Computed values

Compound	Space group	Case	Theory	Vacuum work function [eV]
BaNiSi	P4/nmm	(100) surface, 12.0 Å film	r²SCAN	2.74